{"compound": "WAlN2", "space_group": "P3m1", "method": "HISS+SOC", "theoretical band-gap energy [eV]": 0.00}
{"compound": "W3Pd", "space_group": "Pm-3n", "method": "DFT (LDA)", "theoretical band-gap energy [eV]": 0.00}
{"compound": "CaLaIr", "space_group": "I4mm", "method": "HISS+SOC", "theoretical band-gap energy [eV]": 0.00}
{"compound": "CdPb2SnTe4", "space_group": "P2/m", "method": "hybrid DFT (HSE06)", "theoretical band-gap energy [eV]": 0.00}